magnesium gallium selenide MgGa2Se4 in P-42m / r2SCAN meta-GGA / electron effective mass 0.18 m_e
Y2SiMoO8 in I-4 / r2SCAN meta-GGA / electron effective mass 2.70 m_e
MgGeO3 in P2_1/m, at 2 GPa / rev-vdW-DF2 / electron effective mass 0.37 m_e
ordered MgS0.2Se0.8 in Immm / HSE06 hybrid DFT (remark: doubtful) / electron effective mass 0.29 m_e
SrHfGe2O6 in F-43m, on the lattice of SrHfPb2O6 / HSE06 hybrid DFT (remark: doubtful) / electron effective mass 0.43 m_e
monoclinic benzene (C6H6) / r2SCAN meta-GGA / electron effective mass 1.53 m_e
indium palladium mercury chloride In2PdHg2Cl8 in C2/m / rVV10 (remark: doubtful) / electron effective mass 1.53 m_e
CuBS2 in P21 / r2SCAN meta-GGA / electron effective mass 0.84 m_e
ordered Mg0.5Zn0.5S in Pmc2_1 / MS2 / electron effective mass 0.24 m_e
sodium tantalum oxide NaTaO3 in Cmcm / DFT (PBEsol) (remark: doubtful) / electron effective mass 0.45 m_e
barium zirconium tin sulfide Ba2ZrSnS6 in Pmn2_1 / LAK / electron effective mass 0.47 m_e
ScBN2 in P3m1 / HSE06 hybrid DFT / electron effective mass 0.96 m_e